[r2SCAN+rVV10] a single O adatom on bare InAs(110) (remark: this method missed its lab check on barriers; the saddle lies beneath the surface; may depend on the cell and k-mesh): Ed (hopping, easiest direction) = 1.462 eV
[DFT-PBEsol] isolated Hf adatom on Ir(111) (remark: the same calculation in r2SCAN+rVV10 missed its lab check on barriers): Ed (hopping, easiest direction) = 0.454 eV
[RPBE] isolated V adatom on Au(100) (remark: the same calculation in r2SCAN+rVV10 missed its lab check on barriers): Ed (hopping, easiest direction) = 0.865 eV, activation barrier for atomic exchange between the adatom and the surface layer = 0.090 eV
[rev-vdW-DF2] a single Mg adatom on bare InP(110) (remark: the same calculation in r2SCAN+rVV10 missed its lab check on barriers; the adatom is metastable, as it's lower once it enters or rearranges the surface): Ed (hopping, easiest direction) = 0.675 eV, hopping diffusion barrier along the second easiest direction = 1.111 eV